First-principles data

1. cubic Al4Sb3As in #215, interstitial copper (Cu_i), ordered alloy, elemental reference states for all atomic chemical potentials: r2SCAN+rVV10 with HSE06 band edges (remark: a lower state may be missing; not checked against measurements) defect formation energy E^f for a mid-gap Fermi level 1.16 eV, q minimizing the formation energy E_f(q) at EF = Eg/2 above the VBM 1 e
2. Zn4SeS3 in P-43m, W on Zn's site, an ordered alloy, with the pure elements as reservoirs: rev-vdW-DF2 with HSE06 band edges (remark: not checked against measurements) defect formation energy E^f for a mid-gap Fermi level 4.20 eV, q minimizing the formation energy E_f(q) at EF = Eg/2 above the VBM 2 e
3. luzonite-type Ga3AlAs4, nickel dopant on an aluminum site (Ni_Al), ordered alloy, elemental reference states for all atomic chemical potentials: r2SCAN with HSE06 band edges (remark: not checked against measurements) defect formation energy E^f for a mid-gap Fermi level 1.83 eV, q minimizing the formation energy E_f(q) at EF = Eg/2 above the VBM -1 e
4. galena (lead sulfide), barium dopant on a lead site (Ba_Pb), μi = μi(pure element) for every species: HSE06 (remark: not checked against measurements) defect formation energy E^f for a mid-gap Fermi level -3.33 eV, q minimizing the formation energy E_f(q) at EF = Eg/2 above the VBM 0.00 e, E_form at the VBM (q = 0) -3.33 eV
5. cubic GaAl3P4 in #215, iron dopant on an aluminum site (Fe_Al), ordered alloy, elemental reference states for all atomic chemical potentials: rev-vdW-DF2 with HSE06 band edges (remark: not checked against measurements) defect formation energy E^f for a mid-gap Fermi level 2.40 eV, q minimizing the formation energy E_f(q) at EF = Eg/2 above the VBM 0.00 e
6. cubic InAl3As4 in #215, interstitial hydrogen (H_i), ordered alloy, elemental reference states for all atomic chemical potentials: rev-vdW-DF2 with HSE06 band edges (remark: a lower state may be missing; not checked against measurements) defect formation energy E^f for a mid-gap Fermi level 1.14 eV, q minimizing the formation energy E_f(q) at EF = Eg/2 above the VBM -1 e
7. tetragonal hafnium oxide, barium dopant on a hafnium site (Ba_Hf), μi = μi(pure element) for every species: HSE06 (remark: a hybrid suits this metal reservoir poorly; not checked against measurements) defect formation energy E^f for a mid-gap Fermi level 5.30 eV, q minimizing the formation energy E_f(q) at EF = Eg/2 above the VBM -2 e, E_form at the VBM (q = 0) 8.14 eV, E_form at the VBM (q = -2) 11.63 eV
8. MgZnSe2 in P-4m2, P on Zn's site, an ordered alloy, with the pure elements as reservoirs: r2SCAN+rVV10 with HSE06 band edges (remark: not checked against measurements) defect formation energy E^f for a mid-gap Fermi level 3.50 eV, q minimizing the formation energy E_f(q) at EF = Eg/2 above the VBM 1 e
9. rhombohedral barium titanate, vanadium dopant on a titanium site, μi = μi(pure element) for every species: r2SCAN with HSE06 band edges (remark: not checked against measurements) defect formation energy E^f for a mid-gap Fermi level 1.69 eV, q minimizing the formation energy E_f(q) at EF = Eg/2 above the VBM 1 e
10. cubic boron arsenide, barium dopant on a boron site (Ba_B), μi = μi(pure element) for every species: rev-vdW-DF2 with HSE06 band edges (remark: not converged with the cell's size; not checked against measurements) defect formation energy E^f for a mid-gap Fermi level 6.83 eV, q minimizing the formation energy E_f(q) at EF = Eg/2 above the VBM 0.00 e
11. triclinic Ge4Se3S in #2, phosphorus dopant on a germanium site (P_Ge), ordered alloy, Wyckoff site 2i with 1 S and 2 Se neighbors at an average distance of 2.53 Å, chemical potentials of the pure elements: r2SCAN+rVV10 with HSE06 band edges (remark: not checked against measurements) defect formation energy E^f for a mid-gap Fermi level 1.16 eV, q minimizing the formation energy E_f(q) at EF = Eg/2 above the VBM 1 e
12. cubic Ga3AlP4 in #215, calcium dopant on an aluminum site (Ca_Al), ordered alloy, elemental reference states for all atomic chemical potentials: r2SCAN with HSE06 band edges (remark: not converged with the cell's size; not checked against measurements) defect formation energy E^f for a mid-gap Fermi level 1.20 eV, q minimizing the formation energy E_f(q) at EF = Eg/2 above the VBM -1 e
13. orthorhombic silicon carbodiimide nitride in #41, palladium dopant on a silicon site (Pd_Si), μi = μi(pure element) for every species: r2SCAN with HSE06 band edges (remark: not converged with the cell's size; not checked against measurements) defect formation energy E^f for a mid-gap Fermi level 7.12 eV, q minimizing the formation energy E_f(q) at EF = Eg/2 above the VBM -1 e
14. zincblende boron phosphide in #216, bismuth dopant on a boron site (Bi_B), μi = μi(pure element) for every species: r2SCAN with HSE06 band edges (remark: not converged with the cell's size; not checked against measurements) defect formation energy E^f for a mid-gap Fermi level 7.80 eV, q minimizing the formation energy E_f(q) at EF = Eg/2 above the VBM 1 e
15. InAl3P4 in P-43m, Ru on Al's site, an ordered alloy, with the pure elements as reservoirs: HSE06 (remark: a hybrid suits this metal reservoir poorly; not checked against measurements) defect formation energy E^f for a mid-gap Fermi level 2.38 eV, q minimizing the formation energy E_f(q) at EF = Eg/2 above the VBM 0.00 e, E_form at the VBM (q = +1) 1.46 eV, E_form at the VBM (q = 0) 2.38 eV, E_form at the VBM (q = -1) 4.09 eV, E_form at the VBM (q = -2) 6.34 eV
16. cubic aluminum phosphide, niobium dopant on an aluminum site (Nb_Al), μi = μi(pure element) for every species: HSE06 (remark: a hybrid suits this metal reservoir poorly; not checked against measurements) defect formation energy E^f for a mid-gap Fermi level 2.02 eV, q minimizing the formation energy E_f(q) at EF = Eg/2 above the VBM 0.00 e, E_form at the VBM (q = +2) 0.68 eV, E_form at the VBM (q = +1) 1.01 eV, E_form at the VBM (q = 0) 2.02 eV
17. HZO in #2, barium dopant on a hafnium site (Ba_Hf), ordered alloy, elemental reference states for all atomic chemical potentials: rev-vdW-DF2 with HSE06 band edges (remark: not converged with the cell's size; not checked against measurements) defect formation energy E^f for a mid-gap Fermi level 6.12 eV, q minimizing the formation energy E_f(q) at EF = Eg/2 above the VBM -2 e
18. 2H-MoSe2 in P63/mmc, Er on Mo's site, with the pure elements as reservoirs: rev-vdW-DF2 with HSE06 band edges (remark: the guest's 4f shell is frozen; not checked against measurements) defect formation energy E^f for a mid-gap Fermi level -0.05 eV, q minimizing the formation energy E_f(q) at EF = Eg/2 above the VBM -2 e
19. tetragonal GaAlSb2 in #115, bromine dopant on an antimony site (Br_Sb), ordered alloy, elemental reference states for all atomic chemical potentials: rev-vdW-DF2 with HSE06 band edges (remark: not checked against measurements) defect formation energy E^f for a mid-gap Fermi level 0.72 eV, q minimizing the formation energy E_f(q) at EF = Eg/2 above the VBM 2 e
20. magnesium aluminate spinel, cadmium dopant on a magnesium site (Cd_Mg), μi = μi(pure element) for every species: r2SCAN with HSE06 band edges (remark: not checked against measurements) defect formation energy E^f for a mid-gap Fermi level 4.09 eV, q minimizing the formation energy E_f(q) at EF = Eg/2 above the VBM 0.00 e
21. triclinic Ge4SeS3 in #2, antimony dopant on a selenium site (Sb_Se), ordered alloy, elemental reference states for all atomic chemical potentials: r2SCAN+rVV10 with HSE06 band edges (remark: not checked against measurements) defect formation energy E^f for a mid-gap Fermi level 1.45 eV, q minimizing the formation energy E_f(q) at EF = Eg/2 above the VBM -1 e
22. tetragonal InAlP2 in #115, gadolinium dopant on an indium site (Gd_In), μi = μi(pure element) for every species: r2SCAN with HSE06 band edges (remark: the guest's 4f shell is frozen; not checked against measurements) defect formation energy E^f for a mid-gap Fermi level -0.98 eV, q minimizing the formation energy E_f(q) at EF = Eg/2 above the VBM 0.00 e
23. ferroelectric LiNbO3 in R3c, Pb on Nb's site, with the pure elements as reservoirs: r2SCAN with HSE06 band edges (remark: not checked against measurements) defect formation energy E^f for a mid-gap Fermi level 7.91 eV, q minimizing the formation energy E_f(q) at EF = Eg/2 above the VBM -1 e
24. rhombohedral Sb2Te3 in R-3m, I on Te's site, on the 6c site with 3 Sb neighbours at a mean 3.00 Å, with the pure elements as reservoirs: HSE06 (remark: an unsure finite-size correction; not checked against measurements) defect formation energy E^f for a mid-gap Fermi level 0.06 eV, E_form at the VBM (q = +1) -0.17 eV